DFT (r2SCAN) run on AlCo2Si2 (space group P-3m1), point defect v_Al (q = 0), Al-rich conditions finished: E_form = 2.44 eV
r2SCAN+rVV10 run on Bi5HfLa3 (space group P63/mcm), point defect v_Hf (q = 0), Hf-rich conditions finished: E_form = 2.13 eV